Computed values

According to r2SCAN, CoNiLa2O6 (P21/c) has an average spin moment per Ni atom including induced moments of 1.67 μB and an average spin moment per Co atom including induced moments of 1.32 μB.
According to r2SCAN, CoRb2Se2 (Ibam) has an average spin moment per Co atom including induced moments of 2.81 μB.
At the r2SCAN+U level, SnMnAc2O6 (C2/m) shows an average spin moment per Mn atom including induced moments of 5 μB.
At the r2SCAN+U+rVV10 level, MnHCl4 (C2/c) shows an average spin moment per Mn atom including induced moments of 4 μB.
At the r2SCAN level, Ga9Mn2Ca (P6/mmm) shows an average spin moment per Mn atom including induced moments of 1.87 μB.
At the r2SCAN+U+rVV10 level, MnCa3Br8 (R-3m) shows an average spin moment per Mn atom including induced moments of 5 μB.
According to r2SCAN, FeLaSrO4 (I4mm) has an average spin moment per Fe atom including induced moments of 4.72 μB.
At the r2SCAN+U+rVV10 level, AgMnF4·4H2O (P21/m) shows an average spin moment per Mn atom including induced moments of 4 μB.